DFT results

[HSE06] GaIn₆La₆Zn₁₇ (C2): DOS within ~0.4 eV of EF = 0.344 states/eV per atom
[MS-B86bl] Bi₄GaSi₃Sn₄ (Cm): DOS within ~0.4 eV of EF = 0.502 states/eV per atom